Computed values

HISS run on Hf2SnS2Se4 (space group P3m1), +3% biaxial strain in the (0001) plane finished: calculated band gap = 1.6 eV
OFR2 run on rhombohedral ordered Ta₀.₂Nb₀.₈ (space group No. 166), cell parameters taken from TaMo₄ finished: density of states within about 0.2 eV of the Fermi level = 1.276 states/eV per atom
r2SCAN run on tetragonal NbRh₂Al₃ (space group No. 123) finished: volume = 14 Å³ per atom
PET-MAD-S 1.6 (machine-learned potential) run on cubic BeHg₃S₄ (space group No. 215) finished: lowest optical phonon at the zone centre (negative if imaginary) = 27.34 cm⁻¹